Simulation summary

Calculations on the reaction SiH3Cl* → SiH2Cl* + H* on Ru/Si-terminated CsCl-type RuSi(110) precovered with 13.4 O per nm² (0.97 nm² cell) with harmonic transition-state theory on optB88-vdW//rev-vdW-DF2 (remark: the same calculation in rev-vdW-DF2 missed its lab check on clean surfaces' barriers; the surface itself rearranges; the layer rearranges into a lower form than its reference; it may split as it lands; the layer has a lower arrangement that the search missed; counts from the reactant's rearranged layer; may include a further rebuilding of the surface; may be too fast, as any rise to the separated fragments isn't counted) yield a log10 of the forward rate constant in s⁻¹ (200 °C) of -6.4, a log10 of the forward rate constant in s⁻¹ (300 °C) of -3.4 and a log10 of the forward rate constant in s⁻¹ (400 °C) of -1.2.
With harmonic transition-state theory on rev-vdW-DF2, we obtain for SiH2I2* → SiHI2* + H* on the Si-terminated tetragonal MoSi2(112) surface with 2.4 (CH3)3CN/nm² preadsorbed (A = 1.65 nm²) (remark: this method missed its lab check on clean surfaces' barriers; the barrier may be too low, as DFT didn't follow the whole path) a log10 of the forward rate constant in s⁻¹ (200 °C) of 8.2, a log10 of the forward rate constant in s⁻¹ (300 °C) of 9.1, a log10 of the forward rate constant in s⁻¹ (400 °C) of 9.7, a log10 of the backward rate constant in s⁻¹ (300 °C, per site at unit coverages) of 0.7 and a log10 of the reaction probability per collision from the gas (300 °C, if the layer doesn't block it) of -4.4.
With harmonic transition-state theory on RPBE//rev-vdW-DF2, we obtain for the ALD surface step CH3OH* + I* → CH3O* + HI* on Mo(110) with 5.3 nm⁻² of preadsorbed I (A = 1.12 nm²) (remark: the layer rearranges into a higher form than its reference, and a lower one may exist) a log10 of the forward rate constant in s⁻¹ (200 °C, per site at unit coverages) of -3.3, a log10 of the forward rate constant in s⁻¹ (300 °C, per site at unit coverages) of -0.5, a log10 of the forward rate constant in s⁻¹ (400 °C, per site at unit coverages) of 1.4 and a log10 of the backward rate constant in s⁻¹ (300 °C, per site at unit coverages) of 6.1.
With harmonic transition-state theory on optB88-vdW//rev-vdW-DF2, we obtain for Ta(CH3)3Cl2* → Ta(CH3)2Cl2* + CH3* on Al-terminated Al3Ta(110) with 3.6 CH3CH(CH2)CH3 nm⁻² preadsorbed (A = 1.4 nm²) (remark: the same calculation in rev-vdW-DF2 missed its lab check on clean surfaces' barriers; may be too fast, as any rise to the separated fragments isn't counted; DFT didn't follow the whole path) a log10 of the forward rate constant in s⁻¹ (200 °C) of -0.6, a log10 of the forward rate constant in s⁻¹ (300 °C) of 1.6, a log10 of the forward rate constant in s⁻¹ (400 °C) of 3.1 and a log10 of the reaction probability per collision from the gas (300 °C, if the layer doesn't block it) of -10.2.